Computed values

formula & functional & wavenumber of the C–O stretching vibration of CO adsorbed atop [1/cm] \\
\hline
(111) surface of rhodium strained by −2% and held at 220 °C & RPBE harmonic vibrations & 2032 \\
Rh$_{3}$Cu on Ir(111) at 180 °C and +1.5% strain & RPBE harmonic vibrations & 2014 \\
Rh overlayer on Ni/Ru(0001) (−2% applied strain, 190 °C) & RPBE harmonic vibrations & 2031 \\
Au$_{3}$Pd layer on the (0001) face of rhenium held at 100 °C & RPBE harmonic vibrations & 2060 \\